{"formula": "zinc-blende indium phosphide", "sg": "F-43m", "case": "Cd_In–Cd_In complex, charge -1, spin 1/2, about C2v symmetry, nucleus: Cd with 4 P at 2.54 to 2.60 Å, part of the defect, 2.6 Å from the atom with the most spin, mean of 2 alike", "xc": "HSE06 hybrid DFT", "remark": "probably depends on the cell's size; the isotropic part lacks core polarization", "¹¹¹Cd principal hyperfine coupling of smallest magnitude [MHz]": 110, "principal component of the ¹¹¹Cd A tensor intermediate in absolute value [MHz]": 168, "largest-magnitude principal value of the ¹¹¹Cd hyperfine tensor [MHz]": 177}